When δ′-Al3Li (Pm-3m) is calculated with r²SCAN + Boltzmann transport with electron-phonon scattering (remark: this method missed its lab check on Hall coefficients for a constant mean free path), the ordinary RH at 295 K (low-field limit, negative if electron-like) is 0.199 ×10⁻¹⁰ m³/C and the 295 K carrier Hall mobility (phonon scattering only) is 4.3 cm² V⁻¹ s⁻¹.

We ran PBEsol on HSE06 geometries on the model's 10 Si atoms bonded to two O and two Si in the Si in a stack of Hf₀.₅Zr₀.₅O₂ on SiO₂/Si(001) (remark: atoms' shifts narrowly missed their lab check; one small model of the interface; the frozen core made Si's shifts 12% too large in test molecules) and found that its mean Si 2p chemical shift (initial state) from the average binding energy in the bulk-like Si region is 0.92 eV, its lowest initial-state contribution to the Si 2p chemical shift from the mean peak position inside the silicon is 0.68 eV and its max. initial-state Si 2p BE shift (vs. mean BE in the Si interior) is 1.19 eV.

When vapor-phase GeCl₂(NH₂) splitting into neutral GeCl₂ and NH₂ fragments is calculated with PBE0-D3(BJ)//ωB97X-D3(BJ) (remark: not checked against measurements), the energy required to break the bond at T = 0 K is 1.66 eV.

When an O vacancy filled by one H in amorphous In-Ga-Zn oxide, In:Ga:Zn atomic ratio 5:1:6 (total charge +1, r(H–Zn) = 1.75 Å, r(H–In) = 1.89 Å, r(H···O) = 2.82 Å to the nearest O) is calculated with r²SCAN (remark: a learned potential made the glass; this method's wavenumbers just missed their lab check), the frequency of the highest harmonic H mode is 1400 cm⁻¹ and the q_Bader(H) is -0.43 e.

We ran a collision-limit estimate on ωB97M-V//PBE0-D3(BJ) on the gas-phase reaction GaH2(OiPr) → GaH2 + OiPr (remark: not checked against measurements) and found that its upper bound on log10(k∞/s⁻¹) at 200 °C is -25.0, its upper bound on log10(k∞/s⁻¹) at 300 °C is -17.4 and its upper bound on log10(k∞/s⁻¹) at 400 °C is -12.1.

We ran r²SCAN+rVV10 on the band of the bend of OH bonded to Si (the lower in wavenumber of 2 such; one mode per cell) at the reacting site before the step O-H* + O-Hf(C5H5)(NMe2)2* → (O)2Hf(C5H5)(NMe2)* + HNMe2 (earlier: HfCp(NMe2)3 binds at O-H and loses NMe2 as HNMe2) on amorphous SiO₂ slab bearing 4.1 OH per square nanometer of surface (1.5 nm² per periodic cell) (remark: such values missed their lab check in r2SCAN+rVV10; one small patch, and a learned potential made the glass) and found that its harmonic frequency is 1059 cm⁻¹ and its ν̃_harm with H replaced by ²H is 792 cm⁻¹.

When Sc-doped anatase TiO₂ with 2 Sc on the Ti sublattice and 2 Li at interstitial sites per 8 f.u. (lowest-energy configuration found, relaxed to zero stress, space group P1̄) is calculated with r²SCAN+rVV10 (remark: not checked against measurements), the smallest lattice constant is 3.882 Å, the second-longest lattice constant is 3.909 Å, the length of the longest cell axis is 9.493 Å, the cell volume divided by the number of formula units is 36.01 Å^3 and the greatest distance of any atom from its ideal site is 0.31 Å.

We ran HSE06 on r²SCAN geometries on an In atom (bonded to 5 O; 3.30 Å from the defect) at interstitial H (charge +1; as a hydroxyl; nearest metals Zn at 2.5 Å, In at 2.7 Å, In at 2.8 Å, In at 3.2 Å and In at 3.2 Å) in amorphous phase of In-Ga-Zn-O with 2:1:1 cation stoichiometry (remark: such values missed their lab check, which had only other elements; a learned potential made the glass) and found that its QCC C_Q for In-115 is 223 MHz.